compound, symmetry, system, theory, WF [eV], measured
(110)-oriented ZrTaN surface, P4/nmm, -, r²SCAN, 3.82, -
(114)-oriented Tb3Cu4Ge4 surface, Immm, -, r²SCAN, 3.95, -
(041)-oriented Hf2CuGe4 surface, Cmcm, -, r²SCAN, 4.85, -
ZrRh3B, Pm-3m, (111) surface, r²SCAN, 4.96, -
(111)-oriented Rh2HfSn surface, I4/mmm, -, r²SCAN, 4.18, -
(0001)-oriented Sc4HfN4 surface, R-3m, -, r²SCAN, 4.52, -
(110)-oriented Ca4Mg3 surface, I4/mmm, -, r²SCAN, 3.12, -
(001)-oriented Y3SiS2 surface, Immm, -, r2SCAN+rVV10, 2.37, -
(112)-oriented Ni5Pt2 surface, C2/m, -, r²SCAN, 4.96, -
(101)-oriented AuSbTe surface, C2/m, -, r2SCAN+rVV10, 4.79, -
(10-11)-oriented NiAs-type VP surface, P63/mmc, -, r2SCAN+rVV10, 4.17, -
(40-1)-oriented ReGe2 surface, C2/m, -, RPBE, 4.51, -
(10-12)-oriented Ti4CuO2 surface, P-3m1, -, r²SCAN, 3.54, -
(211)-oriented ZrNi4Ge2 surface, P42/mnm, NSP calculation, r²SCAN, 4.58, -
(112)-oriented HfIrGe surface, Pnma, -, GGA-PBEsol, 4.50, -
Dy4Cu3Ga, R-3m, (01-18) surface, r²SCAN, 3.41, -
(201)-oriented UB4 surface, P4/mbm, -, r2SCAN+rVV10, 3.56, UB4 (P4/mbm): work function 3.38 eV (298 K)
(100)-oriented Ca6Pd5 surface, Immm, -, r²SCAN, 2.91, -
(110)-oriented AlTa2O6 surface, P42/mnm, -, GGA-PBEsol, 4.55, -
(112)-oriented LuNiGa4 surface, Cmcm, NSP calculation, r²SCAN, 4.30, -
(001)-oriented CaPtCd2 surface, Cmcm, -, r²SCAN, 3.71, -
ScMn2Pt9, P4/mmm, (113) surface, r²SCAN, 4.99, -
(210)-oriented Hf2ZrSi2 surface, P4/mbm, -, r²SCAN, 3.88, -
Zn2InBi5, Cm, (010) surface, r2SCAN+rVV10, 4.23, -